Cr7Ge (Pm-3), +1% biaxial strain in the (001) plane; optB86b-vdW; volume: 12 Å³/atom
Ca-Co-Pt compound Ca2CoPt3 (R-3m, no. 166); HISS (remark: not the ground state); density of states within about 0.2 eV of the Fermi level: 0.345 states/eV per atom; spin polarisation near the Fermi level: 10.91 %; largest spin moment on one atom: 1.978 μB